Computed values

formula & space group & case & method & remark & phonon frequency (below which 50% of the heat is carried) [THz] & phonon mean free path (below which 50% of the heat is carried) [nm] \\
\hline
zinc blende ZnTe & - & substitutional nitrogen on the tellurium site (N_Te), defects of charge -1 at 1×10²⁰ cm⁻³, 300 K, single-mode relaxation time approximation, no scattering by free electrons or holes & PBEsol (partly with r2SCAN force constants) + T-matrix and Boltzmann transport & the same calculation in r2SCAN missed its lab check on dopants that give free carriers; the defect's scattering is probably a little low & 0.88 & 470 \\
4H-SiC & P63mc & interstitial Cl, 4H polytype, charge +1, no free-carrier scattering, 1e20 defects/cm³, 300 K, relaxation-time approximation & PBEsol (partly with r2SCAN force constants) + T-matrix and Boltzmann transport & the same calculation in r2SCAN missed its lab check on dopants that give free carriers; the defect's scattering is probably a little low & 2.6 & 1300 \\
monoclinic HfO2 & P21/c & As on Hf's site, charge +1, no free-carrier scattering, 1e20 defects/cm³, 300 K, relaxation-time approximation & PBEsol (partly with r2SCAN force constants) + T-matrix and Boltzmann transport & the same calculation in r2SCAN missed its lab check on dopants that give free carriers; the defect's scattering is probably a little low; the host's anharmonic force constants fit less well than usual & 2.1 & 41 \\
bixbyite indium(III) oxide & - & substitutional calcium on the indium site (Ca_In), 1 × 10²⁰ cm⁻³ defects in the +1 charge state on C2 indium sites, relaxation time approximation at 300 K, excluding phonon scattering by free carriers & r2SCAN + T-matrix and Boltzmann transport & this method missed its lab check on dopants that give free carriers; the defect's scattering is probably a little low & 1.3 & 130 \\
wurtzite zinc(II) oxide & P63mc, No. 186 & potassium atom occupying a zinc lattice site, charge state -1, free-carrier scattering neglected, defect concentration 1 × 10²⁰ cm⁻³, T = 300 K, RTA & PBEsol (partly with r2SCAN force constants) + T-matrix and Boltzmann transport & the same calculation in r2SCAN missed its lab check on dopants that give free carriers; the defect's scattering is probably a little low & 2.1 & 75 \\
wurtzite gallium(III) nitride & - & interstitial tantalum atom (Ta_i), defects of charge +3 at 1×10²⁰ cm⁻³, 300 K, single-mode relaxation time approximation, no scattering by free electrons or holes & PBEsol (partly with r2SCAN force constants) + T-matrix and Boltzmann transport & the same calculation in r2SCAN missed its lab check on dopants that give free carriers; the defect's scattering is probably a little low; rough, as a distortion around the defect is nearly unstable & 2.7 & 63 \\
rutile stannic oxide & - & interstitial iron atom (Fe_i), charge state +2, 4 unpaired electrons, free-carrier scattering neglected, defect concentration 1 × 10²⁰ cm⁻³, T = 300 K, RTA & r2SCAN + T-matrix and Boltzmann transport & this method missed its lab check on dopants that give free carriers; the defect's scattering is probably a little low; leaves out scattering by the defect's spin or reorientation & 2.3 & 98 \\
monoclinic gallium(III) oxide & - & substitutional selenium on the oxygen site (Se_O), three-coordinated O site next to two octahedral Ga, defect charge +2, Se relaxed away from the ideal site, carrier scattering omitted, defect concentration 1×10²⁰ cm⁻³, 300 K, relaxation-time approx. & HSE06 (partly with r2SCAN force constants) + T-matrix and Boltzmann transport & the same calculation in r2SCAN missed its lab check on dopants that give free carriers; the defect's scattering is probably a little low & 1.9 & 69 \\
zinc blende gallium(III) arsenide & F-43m, no. 216 & substitutional niobium on the gallium site (Nb_Ga), charge state +1, 1 unpaired electron, free-carrier scattering neglected, defect concentration 1 × 10²⁰ cm⁻³, T = 300 K, RTA & HSE06 (partly with r2SCAN force constants) + T-matrix and Boltzmann transport & the same calculation in r2SCAN missed its lab check on dopants that give free carriers; the defect's scattering is probably a little low; leaves out scattering by the defect's spin or reorientation; from a small supercell, whose images affect the defect strongly & 1.5 & 180 \\